Simulation summary

r2SCAN gives RbScGaF7 [Amm2] a median optical transition energy of 13.86 eV.